1. Al₃Sc (Pm3̄m), L12 structure, in shear on (001) along [100], other stresses relaxed: RPBE shear component of the Cauchy stress at an imposed shear strain of 1.4% 0.99 GPa, shear component of the Cauchy stress at an imposed shear strain of 3.5% 2.40 GPa, shear component of the Cauchy stress at an imposed shear strain of 7% 4.49 GPa, shear component of the Cauchy stress at an imposed shear strain of 10.5% 6.12 GPa, shear component of the Cauchy stress at an imposed shear strain of 14% 6.93 GPa, shear component of the Cauchy stress at an imposed shear strain of 17.5% 7.64 GPa